First-principles data

GaTi₃ (space group Pm-3m, No. 221) / WC / density of states within about 0.2 eV of the Fermi energy: 0.975 states/eV per atom
BaAuZn2Si (space group I4mm), (100) surface, 4.4 Å film / r2SCAN (remark: doubtful) / density of states within about 0.2 eV of the Fermi energy: 0.457 states/eV per atom